When an O atom (bonded to 1 H at 0.98 Å, 1 Ga at 1.85 Å and 1 In at 2.29 Å; bonded to the added H; 2.0 Å into the amorphous InGaZnO4 from the interface) at an O vacancy with added H (charge +3; 1.2 Å into the amorphous InGaZnO4 from the interface) in a stack of amorphous SiO2 on an amorphous InGaZnO4 substrate is calculated with r2SCAN ΔSCF on HSE06 geometries (remark: atoms' shifts narrowly missed their lab check; one small model of the interface; includes a wider rearrangement of the stack; atoms move off their sites; the passivant doesn't stay bonded at the defect), the O 1s CLS vs. the same atom with the defect absent is 2.15 eV.

We ran LAK ΔSCF on r2SCAN geometries on an O atom (neighbours Ga at 1.92 Å (which has 5 O), Zn at 1.98 Å (5 O), Zn at 1.98 Å (4 O), Ga at 2.14 Å (4 O); 2.7 Å from the defect) at an O vacancy (charge 0; the missing O was bonded to 1 In, 1 Ga and 2 Zn; nearest metals Ga at 1.7 Å, In at 1.9 Å, Zn at 2.0 Å, Zn at 2.6 Å and Ga at 2.8 Å) in amorphous In-Ga-Zn-O (In:Ga:Zn = 2:1:3) (remark: not checked against measurements; a learned potential made the glass; it may ionize in a larger cell) and found that its O 1s XPS binding energy shift vs. the mean over O atoms in the defect-free film is -0.21 eV.

We ran HSE06 ΔSCF on an O atom (bonded to 2 Si at 1.57 Å with an angle of 172°; 6.0 Å into the amorphous SiO2 from the interface) in a stack of amorphous Hf0.5Zr0.5O2 on amorphous SiO2 (remark: atoms' shifts narrowly missed their lab check; one small model of the interface; includes this model's interface dipole) and found that its O 1s XPS peak shift towards higher binding energy from the average position inside the amorphous Hf0.5Zr0.5O2 is 1.73 eV.

We ran PBEsol ΔSCF on r2SCAN geometries on P on Si's site next to interstitial O in α-quartz SiO2 (space group P3221) (charge -1, atom: O with 1 P at 1.58 Å and 1 Si at 1.84 Å, part of the defect) (remark: such values missed their lab check) and found that its E_B(O 1s) − E_B(O 1s, perfect crystal) is -2.18 eV.

We ran r2SCAN ΔSCF on an O atom (neighbours Zn at 2.04 Å (which has 4 O), Zn at 2.08 Å (4 O), In at 2.19 Å (4 O), In at 2.20 Å (6 O); 2.49 Å from the defect) at an O vacancy (charge +2; the missing O was bonded to 4 In; nearest metals In at 2.4 Å, In at 2.4 Å, In at 2.5 Å, In at 2.7 Å and Zn at 3.0 Å) in a-InZnO (In:Zn = 1:2) (remark: not checked against measurements; a learned potential made the glass; the structure isn't a minimum in HSE06; without the cell's charged background, about 0.2 eV higher per unit of positive charge) and found that its O 1s XPS binding energy shift vs. the mean over O atoms in the defect-free film is 0.24 eV.

We ran r2SCAN ΔSCF on HSE06 geometries on an O atom (bonded to 3 Hf at 2.05 to 2.19 Å; 5.4 Å from the defect's centre; 4.1 Å into the amorphous HfO2 from the interface) at an O vacancy with added 2 F (charge 0; 0.8 Å into the amorphous HfO2 from the interface) in a stack of amorphous HfO2 on an amorphous InGaZnO4 substrate (remark: atoms' shifts narrowly missed their lab check; one small model of the interface; includes a wider rearrangement of the stack; atoms move off their sites) and found that its O 1s CLS vs. the same atom with the defect absent is -0.19 eV.

When Te on O's site in bixbyite In2O3 (space group Ia-3) (charge +2, atom: O with 1 Te at 1.97 Å and 3 In at 2.24 to 2.40 Å, 2.0 Å from the defect) is calculated with r2SCAN ΔSCF (remark: such values missed their lab check), the E_B(O 1s) − E_B(O 1s, perfect crystal) is 1.82 eV, the O 1s BE shift due to initial-state effects, relative to the perfect lattice is 2.01 eV and the screening contribution to the O 1s binding-energy shift with respect to the pristine crystal is -0.19 eV.

We ran LAK ΔSCF on r2SCAN geometries on an O atom (neighbours Ga at 1.85 Å (which has 4 O), Zn at 1.87 Å (3 O), Zn at 1.95 Å (4 O); 3.82 Å from the defect) at an O vacancy holding one H (charge +1; as H on metal; the missing O was bonded to 2 In and 1 Zn; nearest metals In at 2.0 Å, In at 2.2 Å, Zn at 2.6 Å, Ga at 3.4 Å and Ga at 3.6 Å) in amorphous InGaZnO4 (a-InGaZnO4) (remark: not checked against measurements; a learned potential made the glass; includes a lasting rearrangement of the glass; without the cell's charged background, about 0.2 eV higher per unit of positive charge) and found that its O 1s XPS binding energy shift vs. the mean over O atoms in the defect-free film is 0.67 eV.

When O on N's site next to P on N's site in wurtzite GaN (space group P63mc) (charge +1, atom: O with 4 Ga at 2.01 to 2.03 Å, part of the defect) is calculated with PBEsol ΔSCF on r2SCAN geometries (remark: such values missed their lab check), the O 1s core-level binding energy shift relative to substitutional O on the N site in charge state +1 is -0.05 eV.

We ran HSE06 ΔSCF on r2SCAN+rVV10 geometries on an O atom (in C9H17HfN2O3; bonded to O and C) of the adsorbed product of the step O-Hf(C5H5)(NMe2)2* + O3 → O-Hf(C5H5)(NMe2)(NMeCH2-OOOH)* (earlier: HfCp(NMe2)3 binds at O-H and loses NMe2 as HNMe2) on hydroxylated m-HfO2(-111) with terminal and bridging OH coverages of 2.3 and 2.3 nm⁻² (coverage 0.76 per nm²) (remark: not checked against measurements; the product may have lower forms; less sure, as electrons probably drifted into a level that the hole pulls down) and found that its O 1s core-level shift (CLS) from O bonded to O in the free O3 molecule is -2.92 eV.

When the mean line of the regular O atoms inside the amorphous SiO2 in a stack of amorphous ZrO2 on an amorphous SiO2 substrate is calculated with PBEsol ΔSCF on HSE06 geometries (remark: one small model of the interface; includes this model's interface dipole), the O 1s XPS peak shift towards higher binding energy from the average position inside the amorphous ZrO2 is 1.88 eV.

We ran HSE06 ΔSCF on r2SCAN geometries on a H–H defect pair (H_i–H_i) in ZrHfO4 (space group Pc) (polar orthorhombic phase, Hf and Zr in alternate (001) planes, charge 0, atom: O with 2 Hf at 2.14 to 2.32 Å and 2 Zr at 2.18 to 2.20 Å, 2.3 Å from the defect) (remark: such values missed their lab check) and found that its O 1s core-level shift relative to the same site in the perfect crystal is -0.17 eV and its O 1s core-level binding energy shift relative to the average over O sites in the perfect crystal is 0.06 eV.

When a Zn–vacancy defect pair (Zn_Al–V_O) in α-Al2O3 (charge +1, atom: O with 3 Al at 1.80 to 1.97 Å and 1 Zn at 2.10 Å, 2.1 Å from the defect) is calculated with HSE06 ΔSCF on r2SCAN geometries (remark: such values missed their lab check), the E_B(O 1s) − E_B(O 1s, perfect crystal) is 0.11 eV.

We ran LAK ΔSCF on r2SCAN geometries on an O atom (neighbours Zn at 1.87 Å (which has 3 O), Ga at 1.88 Å (5 O), Zn at 2.09 Å (4 O), In at 2.36 Å (6 O); 2.41 Å from the defect) at an O vacancy (charge +2; the missing O was bonded to 1 Ga and 3 Zn; nearest metals Zn at 2.2 Å, Zn at 2.4 Å, Ga at 2.7 Å, Zn at 2.9 Å and In at 3.5 Å) in amorphous In-Ga-Zn-O (In:Ga:Zn = 1:2:1) (remark: not checked against measurements; a learned potential made the glass; without the cell's charged background, about 0.2 eV higher per unit of positive charge) and found that its O 1s XPS binding energy shift vs. the mean over O atoms in the defect-free film is -0.15 eV.

We ran LAK ΔSCF on r2SCAN geometries on an O atom (of a hydroxyl; neighbours Zn at 2.10 Å (which has 4 O), In at 2.16 Å (6 O), In at 2.25 Å (6 O); H at 0.989 Å; 0.99 Å from the defect) at interstitial H (charge +1; as a hydroxyl; nearest metals Zn at 2.4 Å, Zn at 2.5 Å, Ga at 2.6 Å, In at 2.7 Å and In at 2.8 Å) in amorphous In-Ga-Zn oxide (In:Ga:Zn = 4:2:3) (remark: a learned potential made the glass; without the cell's charged background, about 0.2 eV higher per unit of positive charge) and found that its O 1s XPS binding energy shift vs. the mean over O atoms in the defect-free film is 1.32 eV.

When an O atom (in CO; bonded to C) of reacted CO (inserted into a surface Ge-Si bond) on Si0.5Ge0.5(100)-2×1 with 1 ML of H (one on every dimer atom) (coverage 0.82 per nm²) is calculated with PBEsol ΔSCF on r2SCAN+rVV10 geometries (remark: not checked against measurements; one random arrangement of the alloy; other products may be lower; less sure, as electrons probably drifted into a level that the hole pulls down), the O 1s core-level shift (CLS) from the line of O bound to C in gas-phase CO is -7.09 eV.

We ran LAK ΔSCF on r2SCAN geometries on an O atom (neighbours Ga at 1.80 Å (which has 4 O), Ga at 1.80 Å (4 O); 2.92 Å from the defect) at interstitial H (charge -1; as H on metal; nearest metals Ga at 1.7 Å, Zn at 1.8 Å, Zn at 2.7 Å, Ga at 3.0 Å and Ga at 3.1 Å) in amorphous In-Ga-Zn-O (In:Ga:Zn = 2:2:1) (remark: not checked against measurements; a learned potential made the glass; usually not the lowest form at this charge; without the cell's charged background, about 0.2 eV higher per unit of positive charge) and found that its O 1s XPS binding energy shift vs. the mean over O atoms in the defect-free film is -0.24 eV.

When an O atom (bonded to 2 Si at 1.65 Å with an angle of 141°; 6.2 Å into the amorphous SiO2 from the interface at the metal face (0001) of Al0.25Ga0.75N) in a stack of SiO2/Al0.25Ga0.75N structure with polar interfaces is calculated with PBEsol ΔSCF on HSE06 geometries (remark: atoms' shifts narrowly missed their lab check; one small model of the interface), the O 1s XPS peak shift towards higher binding energy from the average position inside the amorphous SiO2 is 0.17 eV, the O 1s binding energy shift without final-state screening, measured from the average line inside the amorphous SiO2 is 0.25 eV and the final-state term of ΔE_B(O 1s) relative to the mean line inside the a-SiO2 is -0.08 eV.

When an O atom (bonded to C, and to 2 Mo of the surface) of intact adsorbed benzaldehyde on Mo(110)-(2×1)-O (θ = 1/2, 3-fold hollow sites) (coverage 0.89 per nm²) is calculated with r2SCAN ΔSCF on r2SCAN+rVV10 geometries (remark: not checked against measurements), the core-level O 1s binding-energy shift (relative to O bonded to C in gaseous benzaldehyde, after adding the adsorbate-free surface's work function) is -1.47 eV, the initial-state part of the O 1s shift (relative to O bonded to C in gaseous benzaldehyde, after adding the adsorbate-free surface's work function) is 1.77 eV and the final-state (screening) part of the O 1s shift (relative to O bonded to C in gaseous benzaldehyde, after adding the adsorbate-free surface's work function) is -3.24 eV.

When an O atom (of a hydroxyl; neighbours Zn at 2.02 Å (which has 4 O), Zn at 2.08 Å (4 O), Zn at 2.15 Å (4 O); H at 0.973 Å; 0.97 Å from the defect) at interstitial H (charge -1; as a hydroxyl; nearest metals Zn at 2.4 Å, Zn at 2.4 Å, Zn at 2.4 Å, Ga at 2.9 Å and Zn at 2.9 Å) in amorphous Ga-Zn oxide (Ga:Zn = 1:5) is calculated with r2SCAN ΔSCF (remark: a learned potential made the glass; metals trap two of the electrons, and in HSE06 such forms are almost never as stable as charge +1; without the cell's charged background, about 0.2 eV higher per unit of positive charge), the O 1s XPS binding energy shift vs. the mean over O atoms in the defect-free film is 1.95 eV.

When an O atom (bonded to 2 Si at 1.63 Å with an angle of 155°; 1.0 Å into the amorphous SiO2 from the interface) in a stack of amorphous La2O3 on an amorphous SiO2 substrate is calculated with HSE06 ΔSCF (remark: atoms' shifts narrowly missed their lab check; one small model of the interface; includes this model's interface dipole), the O 1s XPS peak shift towards higher binding energy from the average position inside the amorphous La2O3 is 3.57 eV.

When an O atom (of a hydroxyl; neighbours In at 2.13 Å (which has 5 O), In at 2.27 Å (6 O); H at 0.969 Å; 0.97 Å from the defect) at interstitial H (charge -1; as a hydroxyl; nearest metals In at 2.6 Å, In at 2.7 Å, Zn at 2.8 Å, Ga at 2.8 Å and Zn at 3.2 Å) in amorphous In-Ga-Zn-O (In:Ga:Zn = 2:1:1) is calculated with r2SCAN ΔSCF (remark: a learned potential made the glass; it may ionize in a larger cell; metals trap two of the electrons, and in HSE06 such forms are almost never as stable as charge +1; without the cell's charged background, about 0.2 eV higher per unit of positive charge), the O 1s XPS binding energy shift vs. the mean over O atoms in the defect-free film is 1.39 eV.

We ran PBEsol ΔSCF on r2SCAN+rVV10 geometries on an O atom (bonded to C, and to Si of the surface) of intact adsorbed HCHO on clean Si(100)-p(2×2) surface with asymmetric dimers (coverage 0.85 per nm²) (remark: not checked against measurements) and found that its O 1s core-level shift (CLS) from the line of O bound to C in gas-phase HCHO is -3.33 eV.

When an O atom (in OH; bonded to H, and to Si of the surface; donating an H bond to O) of reacted O2 (split into 2 × OH (with H from the slab, on Si)) on 4H-SiC(0001):H (one H on every first-layer Si) (coverage 1.02 per nm²) is calculated with r2SCAN ΔSCF on r2SCAN+rVV10 geometries (remark: not checked against measurements; other products may be lower), the O 1s XPS peak shift in binding energy, referenced to O with 2 bonded H neighbours in H2O vapour is -2.89 eV, the O 1s BE shift, initial-state part (reference: O bonded to 2 H in gas-phase H2O) is 0.19 eV and the O 1s final-state shift (screening part only) vs. O bonded to 2 H in H2O(g) is -3.08 eV.